TaNiSi (R-3m), (11-20) surface, 7.7 Å film | r2SCAN | surface energy 2.22 J/m²
AgAlSe2 (P42/m), (101) surface, 4.3 Å film | r2SCAN | electron affinity 3.30 eV